Computed values

Calculations on MnAlTe [F-43m] (in the MnRhTe lattice) with HSE06 (remark: doubtful; without LO-TO splitting) yield a highest optical phonon frequency at Γ of 207 cm^-1.
Calculations on GaB2N2P [I-4m2] with SevenNet-0 (machine-learned potential) (remark: doubtful: it relaxed to a cell whose proportions differ from the given one's by over 8%) yield a frequency of the lowest Γ-point optical mode (negative values denote imaginary frequencies) of 163.2 cm^-1.
Calculations on TiZnGa2 [C2/m] with HSE06 yield a DOS within ~0.4 eV of EF of 0.237 states/eV per atom.
With r2SCAN+SOC, we obtain for In2GaAs2Sb [P3m1] (+1.6% strain applied along the [0001] axis) a cell volume per atom of 29.0 Å³ per atom.
With r2SCAN, we obtain for Ca2Pt3Au [R-3m] a DOS within ~0.2 eV of EF of 0.554 states/eV per atom.
Calculations on BaInSnH [P3m1] with vdW-DF-C09 yield a me* of 0.05 mₑ.
Calculations on BaMgTl2Cl6 [R-3] with HSE06 yield a bulk modulus B0 of 21 GPa.
Calculations on Ge2F2IBr [Cc] with rVV10 yield a me* of 0.55 mₑ.